DFT results

Task: estimate the r²SCAN ΔSCF on r²SCAN+rVV10 geometries result for a surface Cu atom (bonded to 9 Cu, and to O of the adsorbate; 0.1 Å above the adsorbate-free surface's top heavy atom) beside intact adsorbed benzaldehyde on pristine Cu(111) (surface concentration Γ = 1.14 nm⁻²) (remark: its lab check passed, but had no case like this).
Answer: Cu 2p3/2 BE (vs. EF, one-point calibration to experiment) 932.52 eV, ΔBE(Cu 2p3/2) vs. the substrate peak -0.28 eV, initial-state part of BE(Cu 2p3/2) − BE(substrate Cu 2p3/2) -0.17 eV and screening component of the substrate-referenced copper 2p3/2 binding-energy shift -0.11 eV